When Mn2(CO)10/α-cristobalite SiO2(101), single-silanol density 4.9 nm⁻² (not dissociated, surface concentration 0.61E14 cm-2) is calculated with HSE06-D3//r2SCAN+rVV10 (remark: the same calculation in r2SCAN+rVV10 missed its lab check), the adsorption energy E_ads (negative = exothermic) is -0.78 eV.
When ZnEt2 adsorbed on bare monoclinic HfO2(001) (coverage 0.95 per nm², intact) is calculated with HSE06-D3//r2SCAN+rVV10 (remark: not checked against measurements; the surface is metastable, as it has a lower form), the adsorption energy E_ads (negative = exothermic) is -1.97 eV.
We ran RPBE-D3//r2SCAN+rVV10 on EtNH2 adsorbed on Si(100)-(2×1), with one OH and one H on each dimer, and every OH on the same side of the row (not dissociated, surface concentration 0.85E14 cm-2) (remark: not checked against measurements) and found that its adsorption energy E_ads (negative = exothermic) is -0.80 eV.
When adsorbed F atom on Zn-precovered Ru(0001), Zn precoverage 13.8 × 10¹⁴ cm⁻² (periodic surface cell of 1.02 square nanometres) is calculated with RPBE//rev-vdW-DF2 (remark: the same calculation in rev-vdW-DF2 missed its lab check on clean surfaces; the surface itself rearranges), the E_ads (negative if bound) is -4.27 eV and the ΔΔE_ads vs. clean surface (positive = weaker binding) is -0.53 eV.
When SnCl4/fluorinated α-Al2O3(0001) (15.3 bridging F nm⁻²) (not dissociated, surface concentration 0.73E14 cm-2) is calculated with RPBE-D3//r2SCAN+rVV10 (remark: not checked against measurements), the adsorption energy E_ads (negative = exothermic) is -0.36 eV.